Simulation summary

| Formula | Symmetry | Case | Theory | Remark | Result |
|---|---|---|---|---|---|
| tetragonal ordered Fe<sub>2</sub>Rb<sub>0.5</sub>K<sub>0.5</sub>Se<sub>2</sub> | P4/mmm, #123 | SL with (m, n) = (1, 1) | SOGGA | - | density of states within about 0.4 eV of the Fermi level 0.638 states/eV per atom; spin polarisation near the Fermi level 15.98 %; largest spin moment on one atom 2.726 μB |
| tetragonal MgTaPtAu | P4/mmm, #123 | SL with (m, n) = (2, 2) | DFT-PBEsol | - | density of states within about 0.4 eV of the Fermi level 0.542 states/eV per atom |
| orthorhombic YPtGe<sub>2</sub> | Cmcm, #63 | - | vdW-DF-cx | - | density of states within about 0.4 eV of the Fermi level 0.340 states/eV per atom |
| Hf2CrZn | P4/mmm | - | TM | - | density of states within about 0.4 eV of the Fermi level 1.097 states/eV per atom |
| monoclinic HfTiCSi | Pm, #6 | - | vdW-DF-cx | - | density of states within about 0.4 eV of the Fermi level 0.410 states/eV per atom |
| trigonal BaGe<sub>2</sub> (barium digermanide) | P-3m1, #164 | - | DFT-PBEsol | - | density of states within about 0.4 eV of the Fermi level 0.218 states/eV per atom |
| trigonal AgHgAlGaO<sub>4</sub> | P3m1, #156 | SL with (m, n) = (1, 1) | rSCAN | - | density of states within about 0.4 eV of the Fermi level 0.282 states/eV per atom |
| SrAg2Al | Cmcm | - | WC | - | density of states within about 0.4 eV of the Fermi level 0.516 states/eV per atom |
| orthorhombic ordered Ta<sub>0.5</sub>Nb<sub>0.5</sub>Co<sub>2</sub> | Pmma, #51 | SL with (m, n) = (2, 2) | TM | - | density of states within about 0.4 eV of the Fermi level 1.451 states/eV per atom |
| monoclinic SrIrRhB<sub>2</sub> | P2/c, #13 | SL with (m, n) = (2, 2) | DFT-PBEsol | - | density of states within about 0.4 eV of the Fermi level 0.210 states/eV per atom |
| tetragonal Y<sub>2</sub>CuInC | P4/mmm, #123 | - | DFT-HSE06 | - | density of states within about 0.4 eV of the Fermi level 0.504 states/eV per atom |
| orthorhombic TaMoIrRh | Pmmm, #47 | - | v2-sregTM | - | density of states within about 0.4 eV of the Fermi level 0.762 states/eV per atom |
| trigonal ordered Ba<sub>0.5</sub>Sr<sub>0.5</sub>NiS<sub>3</sub> | P-3m1, #164 | SL with (m, n) = (2, 2) | DFT-PBEsol | doubtful: the average over energy may be far from the value at the Fermi level itself, and can even change the other way | density of states within about 0.4 eV of the Fermi level 0.538 states/eV per atom |
| tetragonal Hf<sub>2</sub>AuAl | I4/mmm, #139 | - | SOGGA | - | density of states within about 0.4 eV of the Fermi level 0.812 states/eV per atom |
| YSiGe | P6/mmm | 2 + 2 superlattice | mBEEF | - | density of states within about 0.4 eV of the Fermi level 0.481 states/eV per atom |
| HfZrTi2Ge2 | P21/m | 2 + 2 superlattice | DFT-r2SCAN | - | density of states within about 0.4 eV of the Fermi level 0.749 states/eV per atom |
| hexagonal ordered Pd<sub>2</sub>Te<sub>0.5</sub>S<sub>0.5</sub> | P-6m2, #187 | SL with (m, n) = (1, 1) | DFT-PBEsol | - | density of states within about 0.4 eV of the Fermi level 0.558 states/eV per atom; shear modulus (Hill average) 22.05 GPa; Young's modulus (Hill average) 62.85 GPa; highest zone-centre vibration of the computed cell 205.3 cm⁻¹; Poisson's ratio (Hill average) 0.425; longitudinal speed of sound in a polycrystal 4.246 km/s |
| orthorhombic NbIrSi | Pnma, #62 | - | r²SCAN+rVV10+SOC | - | density of states within about 0.4 eV of the Fermi level 0.339 states/eV per atom |
| LaIrAs | I41md | - | SCAN | - | density of states within about 0.4 eV of the Fermi level 0.589 states/eV per atom |
| hexagonal Zr<sub>2</sub>PdAuGa<sub>2</sub> | P-6m2, #187 | SL with (m, n) = (1, 1) | DFT-PBEsol | - | density of states within about 0.4 eV of the Fermi level 0.617 states/eV per atom; shear modulus (Hill average) 62.12 GPa; Young's modulus (Hill average) 162.7 GPa; highest zone-centre vibration of the computed cell 247.9 cm⁻¹; Poisson's ratio (Hill average) 0.309; longitudinal speed of sound in a polycrystal 4.725 km/s |
| tetragonal Ca<sub>6</sub>Mg<sub>2</sub>CN | P4/mmm, #123 | SL with (m, n) = (2, 2) | DFT-HSE06 | - | density of states within about 0.4 eV of the Fermi level 0.599 states/eV per atom |
| tetragonal Pt<sub>6</sub>AgAu | P4/mmm, #123 | SL with (m, n) = (1, 1) | TM | - | density of states within about 0.4 eV of the Fermi level 0.951 states/eV per atom |
| orthorhombic HfBiSb | Pma2, #28 | SL with (m, n) = (2, 2) | MS-B86bl | doubtful | density of states within about 0.4 eV of the Fermi level 0.355 states/eV per atom |
| tetragonal ordered Hf<sub>0.5</sub>Zr<sub>0.5</sub>AgSn<sub>2</sub> | P4mm, #99 | - | TPSS | - | density of states within about 0.4 eV of the Fermi level 0.429 states/eV per atom |